First-principles data

compound; space group; case; functional; remark; surface energy [J/m2]
GaAl2Sb2As(100) surface; Imm2; t_film = 10.7 Å; r²SCAN+D3(BJ); doubtful: it includes the strain energy of another functional's geometry; 0.8